rhombohedral Ni₄BaO₈ (R-3m, rhombohedral), Ni-site W (WNi) (site 1 of 2), 25% W by PBEsol+U → average DOS within approximately ±0.4 eV of the Fermi level 0.231 states/eV per atom, spin polarisation in the vicinity of the Fermi level 99.91 %, cell spin magnetic moment 4 Bohr magnetons, largest on-site spin moment 1.335 Bohr magnetons
orthorhombic In₅P₂As₃ (F222, orthorhombic), As-site Se (SeAs) (site 2 of 2), 1 in 9 by vdW-DF2 → ΔE_sub -0.29 eV
SrNiO3 (R-3m) by DFT (r2SCAN) → lattice constant a 5.371 Å, length of lattice vector c 6.580 Å, density ρ 5.889 g/cm3, average nearest-neighbor distance 2.056 Å, average bond length from Ni to its 6 closest atoms 1.899 Å
orthorhombic HgYCsSe₃ (Cmcm, orthorhombic), (110) slab, 8.1 Å film by DFT (PBEsol) → specific surface energy 0.35 J m-2
monoclinic Pt₄SSe₄Te₃ (Cm, monoclinic), neutral vacancy on the Pt sublattice (VPt) (next to 5 Se and 1 Te), 24-atom cell by r2SCAN+rVV10 → mean outward relaxation of the nearest neighbours around the defect 0.002 Å, largest host-atom relaxation distance 0.476 Å
Ag3Al (P-6m2), (11-20) surface, 7.2 Å film by DFT (r2SCAN) → WF 4.31 eV
L12 Cu₃Au, Cu-site Mg (MgCu), 4.17% Mg by DFT (r2SCAN) (remark: doubtful) → average DOS within approximately ±0.4 eV of the Fermi level 0.291 states/eV per atom
hexagonal Hf₃BaN₄ (P6₃/mmc, hexagonal), N-site Cl (ClN) (3-fold site), 1 in 24 by HSEsol → average DOS within approximately ±0.4 eV of the Fermi level 0.232 states/eV per atom
Li2TaNbO6 (Pmm2), neutral Nb-on-Ta antisite, 40-atom cell by hybrid DFT (HSE06) → calculated largest energy gap near the Fermi level 3.388 eV, calculated HOMO-LUMO gap 3.388 eV
scheelite scandium vanadate, vanadium-site Pd (Pd(V)), 1 in 4 by hybrid DFT (HSE06) (remark: doubtful: it includes the strain energy of another functional's geometry) → ΔE_sub 10.40 eV
monoclinic ZnSnS₂ (Cm, monoclinic), sheet, 1 layer by rVV10 → conduction-band effective mass 0.36 m_0
tetragonal CoFeMn₂N₄ (I-4, tetragonal), Co-site Cu (CuCo), 1 in 4 by DFT (r2SCAN) → lattice constant a 4.224 Å, length of lattice vector c 8.482 Å, ⟨d_NN⟩ (dopant site, 4-fold coordination) 1.973 Å, relative change in mean atomic volume 0.910 %
monoclinic AlGaIn₂Se₆ (C2/c, monoclinic), (110) slab, 8.7 Å film by HSEsol → calculated smallest valence-to-conduction band gap at the same k-point 2.234 eV
orthorhombic Pb₄CaS₅ (Immm, orthorhombic), (010) slab, 8.8 Å film by HSEsol → conduction band minimum below the vacuum level 3.10 eV
ErSeI (Pmmn) by rVV10 (remark: not the ground state) → lattice constant a 4.223 Å, cell length b 5.671 Å, length of lattice vector c 8.671 Å, density ρ 5.968 g/cm3, average nearest-neighbor distance 2.917 Å, average spacing between neighboring layers 8.671 Å
A15 IrMo₃, Mo-site Ta (TaMo), 16.7% Ta by DFT (r2SCAN) → lattice constant a 4.998 Å, ⟨d_NN⟩ (dopant site, 14-fold coordination) 2.905 Å, relative change in mean atomic volume 1.819 %
IrNi3Si4 (R3), neutral Si vacancy (next to 2 Ir, 5 Ni and 6 Si), 32-atom cell, from the pure elements by DFT (PBEsol) → defect formation enthalpy ΔH_f 0.08 eV
monoclinic Fe₄Ta₄TiHf₇ (C2/m, monoclinic) by DFT (r2SCAN) → average bond length from Ti to its 13 closest atoms 3.097 Å, average bond length from Hf to its 13 closest atoms 3.020 Å
Rh₄RuHf₅, (110) film, about 9 Å thick, with Cu for the outermost Rh by DFT (r2SCAN) → WF 4.05 eV
monoclinic CsClF₂ (C2/m, monoclinic), Cl-site Se (SeCl), 1 in 8 by DFT (PBEsol) → ΔE_sub 0.68 eV
ZrMoN2 (P-6m2), neutral Mo interstitial, 32-atom cell, from the pure elements by MS-B86bl (remark: doubtful: it includes the strain energy of another functional's geometry) → defect formation enthalpy ΔH_f 4.12 eV
In3Cu2Co2Sb3 (P3m1) by MACE-MPA-0 (machine-learned potential) (remark: without LO-TO splitting) → highest phonon wavenumber at q = 0 (without LO–TO splitting) 188 cm-1
orthorhombic B₃P₂Sb (Imm2, orthorhombic), B-site Ge (GeB) (next to 3 P and 1 Sb), 1 in 27 by PET-MAD-S 1.6+D3(BJ) (machine-learned potential) → ΔE_sub 1.43 eV
tetragonal Cu₂CaSr₂ (P4/mbm, tetragonal), neutral vacancy on the Cu sublattice (VCu), 30-atom cell by DFT (PBEsol) → average DOS within approximately ±0.4 eV of the Fermi level 0.669 states/eV per atom
monoclinic Sr₆SeTe₅ (C2/m, monoclinic), (010) slab, 13.9 Å film by HSE12s (remark: doubtful: it includes the strain energy of another functional's geometry) → specific surface energy 0.59 J m-2
orthorhombic PtNiPdSi₂ (Pmc2₁, orthorhombic) by mBEEF → volume 12.9 Å3/atom
TeO3 (R-3c), Sn substituting for Te, 1 in 8 by DFT (r2SCAN) → lattice constant a 4.965 Å, length of lattice vector c 13.25 Å, ⟨d_NN⟩ (dopant site, 6-fold coordination) 2.027 Å, relative change in mean atomic volume 2.152 %
O3-NaTiS2 (R-3m), neutral H interstitial, 28-atom cell by HISS → average DOS within approximately ±0.4 eV of the Fermi level 0.168 states/eV per atom
rhombohedral AlGaP₂ (R-3m, rhombohedral), (11-20) slab, 9.6 Å film by DFT (r2SCAN) → specific surface energy 1.02 J m-2
orthorhombic SnIn₃Cu₄ (Pmm2, orthorhombic), In-site Pb (PbIn) (site 2 of 3), 1 in 12 by r2SCAN+SOC → average DOS within approximately ±0.4 eV of the Fermi level 0.306 states/eV per atom
KNaCu2Te2 (P-3m1) by MACE-MPA-0 (machine-learned potential) → Hill shear modulus 15.79 GPa, Hill-averaged Young's modulus 40.04 GPa, c11 86.41 GPa, c12 35.74 GPa, c13 9.88 GPa, c33 27.56 GPa
cubic Co₃Si (Fm-3m, cubic), neutral vacancy on the Si sublattice (VSi), 32-atom cell by PBEsol+DMFT → maximum long-time d-shell magnetic moment in the paramagnetic phase 1.519 Bohr magnetons, largest instantaneous d-electron local moment 1.818 Bohr magnetons